DFT results

According to vdW-DF-cx, NiZn2In (P63/mmc) (on the lattice of NiZn2Al) has a density of states within about 0.2 eV of the Fermi level of 0.233 states/eV per atom.
At the DFT-PBEsol level, MgAu2Ga (Fm-3m) (+0.8% biaxial strain in the (001) plane) shows a density of states within about 0.2 eV of the Fermi level of 0.283 states/eV per atom and a mean Fermi velocity of 11.10 10⁵ m/s.
According to DFT (LDA), the Nb-Cu compound Nb<sub>3</sub>Cu (Pm-3n, #223) (using the Nb<sub>3</sub>Au cell parameters) has a density of states within about 0.2 eV of the Fermi level of 1.433 states/eV per atom.
At the M06-SX level, platinum silicide (Pt<sub>2</sub>Si<sub>3</sub>) (P6<sub>3</sub>/mmc, #194) (at 12 GPa) shows a density of states within about 0.2 eV of the Fermi level of 0.180 states/eV per atom.